Computed values

bct Sn in I4/mmm, tetragonal by r²SCAN+rVV10, calibrated → δIS(¹¹⁹Sn) 2.93 mm/s
KSn3As3 in Pnma, orthorhombic by r²SCAN+rVV10, calibrated → δIS(¹¹⁹Sn) 2.28 mm/s